First-principles data

Task: estimate the r2SCAN+rVV10 result for SrSb3 in C2/m.
Answer: single-crystal elastic constant C44 10.0 GPa, single-crystal elastic constant C55 25.2 GPa, single-crystal elastic constant C66 29.2 GPa, single-crystal elastic constant C15 3.6 GPa, single-crystal elastic constant C25 0.9 GPa and single-crystal elastic constant C35 7.3 GPa

Task: estimate the r2SCAN result for Sc3Se2S in Immm, No. 71.
Answer: single-crystal elastic constant C44 36.2 GPa, single-crystal elastic constant C55 80.9 GPa and single-crystal elastic constant C66 33.5 GPa

Q: What does r2SCAN give for the strontium ruthenium oxide SrRu3O9 in P21/m, No. 11?
A: The single-crystal elastic constant C46 is 5.4 GPa.

Q: What does r2SCAN+rVV10 give for Ge2SiS4 in P21/c, No. 14?
A: The single-crystal elastic constant C11 is 29.6 GPa, the single-crystal elastic constant C12 is 9.5 GPa, the single-crystal elastic constant C13 is 11.1 GPa, the single-crystal elastic constant C22 is 23.7 GPa, the single-crystal elastic constant C23 is 12.0 GPa and the single-crystal elastic constant C33 is 47.4 GPa.